{"formula": "α-alumina", "case": "magnesium substituting for aluminum paired with interstitial hydrogen (Mg_Al–H_i), most stable configuration of each charge state", "xc": "HSE", "remark": "not checked against measurements", "relaxation volume of the defect with charge 0 [Å3]": 6.3, "slope of the defect formation energy versus biaxial strain in the (001) plane (tensile positive) for charge state 0 [meV/%]": -163, "minimum ∂E_form/∂ε over orientations, uniaxial tension along [100] with lateral relaxation, charge state 0 [meV/%]": -91, "maximum ∂E_form/∂ε over orientations, uniaxial tension along [100] with lateral relaxation, charge state 0 [meV/%]": -36}